We ran r2SCAN on the aluminum tungsten oxide Al₂WO₅ in P1̄, no. 2 and found that its V/N is 10.9 Å³/atom.